DFT results

4H-silicon carbide, Al–C defect pair (Al_Si–C_i), 4H polytype, charge state 0, point group Cs by RPBE at r2SCAN's lattice -> C-C bond distance at the defect site 1.299 Å